When LaNi3Mn4O12 (Im-3) is calculated with r²SCAN, the magnetization M is 0.3 Bohr magnetons per atom.